r2SCAN+rVV10 predicts that a surface Ta atom (bonded to 5 N, and to Cl of the adsorbate; 0.6 Å below the adsorbate-free surface's top heavy atom; one of 3 alike) beside intact adsorbed SiHCl3 on distorted cubic TaN(100) without adsorbates (0.65 nm⁻² coverage) (remark: the thin slab distorts; the surface is metastable, as it has a lower form; partly dissociated, with a bond stretched by over 18%; at best metastable, as a reacted form is lower) has a d_min(Ta–N) of 2.17 Å, a largest bonded Ta–N distance of 2.29 Å and a bond length between surface Ta and adsorbate Cl of 2.52 Å.